Simulation summary

Compound; Symmetry; Case; Functional; Longitudinal modulus, as AMSET was given it [GPa]
TiCu₃Te₃I; R3m; temperature: 300, bands: hse06, carriers: electrons, doping: 19; strained cells' stresses (r2SCAN+rVV10); 60
TaLiSe₂; R-3m; temperature: 300, bands: hse06, carriers: holes, doping: 19; strained cells' stresses (r2SCAN); 143
PdSiSe₃; C2/m; -; strained cells' stresses (r2SCAN+rVV10); 42
Co3Sn3Ge3IrTe6; R-3; temperature: 300, bands: hse06, carriers: electrons, doping: 19; strained cells' stresses (r2SCAN); 164
ordered Cd₀.₅Zn₀.₅Sb; Pca2₁; temperature: 600, bands: hse06, carriers: electrons, doping: 19; strained cells' stresses (r2SCAN+rVV10); 90
Sb₂TeSe₂; Pnma; temperature: 600, bands: hse06, carriers: electrons, doping: 19; strained cells' stresses (r2SCAN+rVV10); 45
NiBaC₂; P4₁; temperature: 600, bands: hse06, carriers: holes, doping: 19; strained cells' stresses (r2SCAN+rVV10); 158
BaGe₂P₂; P4₂mc; temperature: 300, bands: hse06, carriers: holes, doping: 19; strained cells' stresses (r2SCAN+rVV10); 105